DFT results

compound, space group, case, theory, surface energy [J/m2]
cubic FeCo₂Zn, Fm3̄m, (311)-oriented surface, r2SCAN meta-GGA, 2.19